bare GaAs(110), surface Ga atom (bonded to 3 As, and to O of the adsorbate; 0.5 Å below the adsorbate-free surface's top heavy atom; one of 2 alike) beside intact adsorbed Si(OEt)4, coverage 0.74 per nm² by r2SCAN on r2SCAN+rVV10 geometries → Bader atomic charge q(Ga) in the electronic ground state 0.83 e, QTAIM charge of Ga in the presence of the core hole, including the hole's charge 0.79 e
GaN(10-10), with one F on each top Ga and one H on each top N, surface Ga atom (bonded to 3 N, and to Cl of the adsorbate; 1.6 Å below the adsorbate-free surface's top heavy atom) beside reacted SiMe3Cl (split into C3H9FSi (with F from the slab, with no bond to the surface) and Cl (on Ga)), at a coverage of 1.01/nm² by r2SCAN on r2SCAN+rVV10 geometries (remark: other products may be lower) → Bader atomic charge q(Ga) in the electronic ground state 1.62 e, QTAIM charge of Ga in the presence of the core hole, including the hole's charge 1.94 e
beta-gallium(III) oxide, nearest-neighbor In_Ga–Zn_Ga pair, defect charge -1, Ga site with CN = 6, host d(Ga–O) = 1.94–2.07 Å by r2SCAN → 2-atom average of the Ga net atomic charge (Bader) at 2.7 Å from the defect center 2.00 e, Bader charge of one O atom 3.2 Å from the defect center -1.29 e, Bader charge of one O atom 3.3 Å from the defect center -1.29 e, 2-atom average of the O net atomic charge (Bader) at 3.4 Å from the defect center -1.30 e, Bader charge of one Ga atom 4.0 Å from the defect center 2.00 e, Bader charge of one Ga atom 4.1 Å from the defect center 2.00 e
zinc-blende GaP [F-43m], O on P's site next to Zn on Ga's site, charge 0 by r2SCAN → 3-atom average of the Ga net atomic charge (Bader) at 2.8 Å from the defect center 1.01 e, 3-atom average of the P net atomic charge (Bader) at 3.0 Å from the defect center -0.81 e, 2-atom average of the P net atomic charge (Bader) at 3.9 Å from the defect center -0.80 e, 2-atom average of the Ga net atomic charge (Bader) at 4.0 Å from the defect center 0.80 e, 3-atom average of the P net atomic charge (Bader) at 4.8 Å from the defect center -0.80 e, 3-atom average of the Ga net atomic charge (Bader) at 4.9 Å from the defect center 0.79 e
cubic nickel disilicide [No. 225], gallium diffusing by the vacancy mechanism, substituting for Si, as a complex with a vacant Si site by r2SCAN → Bader atomic charge of gallium in the transition-state configuration 0.48 e, transition-state gallium magnetic moment 0 μB, relaxation volume at the saddle point -4.9 Å3, minimum Ga-Ni distance at the transition state 2.38 angstrom, minimum Ga-Si distance at the transition state 2.66 angstrom